First-principles data

interstitial O in amorphous Ga-Zn oxide (Ga:Zn = 2:1), at a site where it rests at charge 0 as a peroxide ion, with O bonded to Ga at 1.96 Å, Zn at 2.02 Å, and O bonded to Zn at 1.98 Å, Ga at 1.98 Å, Fermi level at the conduction band minimum, against ½O2 by HISS (remark: a learned potential made the glass; not checked against measurements, and a related check on crystals missed; one site in one model) -> formation energy of the defect in the 0 charge state 1.14 eV